Simulation summary

Formula; Symmetry; Functional; Volume [Å³/atom]
ZnGa2TiO6; R3; r2SCAN; 9.9
BBe₃O₄; P4̄2m; HSE06; 8.0